First-principles data

When Ca2La3YTe6 (C2/m) is calculated with r²SCAN+rVV10, the electrons per atom (filled shells, Te 5p) is 4.7 and the band centre from the Fermi level (filled shells, Te 5p) is -4.03 eV.